Within r²SCAN+U, VSb3(PO4)6 [P1] is found to have a V-projected spin moment magnitude from a calculation with spin-orbit coupling of 1.54 Bohr magnetons and a net μ_spin (SOC) of 2.00 μB per formula unit. CsKTcI6 [P312] was studied in r²SCAN+rVV10, where its Tc-projected spin moment magnitude from a calculation with spin-orbit coupling equals 2.33 Bohr magnetons. Within DFT (r2SCAN), TiAu4Zn5 [P4/mmm] is found to have a Ti-projected spin moment magnitude from a calculation with spin-orbit coupling of 0.81 Bohr magnetons and a net μ_spin (SOC) of 1.09 μB per formula unit. Within r²SCAN+U, Mg2MnHfO6 [R3] is found to have a Mn-projected spin moment magnitude from a calculation with spin-orbit coupling of 2.64 Bohr magnetons and a net μ_spin (SOC) of 3.00 μB per formula unit. Within r²SCAN+U, K3Pu(PO4)2 [P21/m] is found to have a Pu-projected spin moment magnitude from a calculation with spin-orbit coupling of 4.31 Bohr magnetons and a net μ_spin (SOC) of 4.86 μB per formula unit. Within r²SCAN+U, LaCr4Am3O12 [Pm] is found to have a Cr-projected spin moment magnitude from a calculation with spin-orbit coupling of 2.36 Bohr magnetons, an Am-projected spin moment magnitude from a calculation with spin-orbit coupling of 5.27 Bohr magnetons and a net μ_spin (SOC) of 17.49 μB per formula unit. Ta8Fe [I4/mmm] was studied in DFT (r2SCAN), where its Fe-projected spin moment magnitude from a calculation with spin-orbit coupling equals 1.80 Bohr magnetons. NaYbCu2F8 [I422] was studied in r²SCAN+U, where its Yb-projected spin moment magnitude from a calculation with spin-orbit coupling equals 0.89 Bohr magnetons, its Cu-projected spin moment magnitude from a calculation with spin-orbit coupling equals 0.79 Bohr magnetons and its net μ_spin (SOC) equals 1.07 μB per formula unit.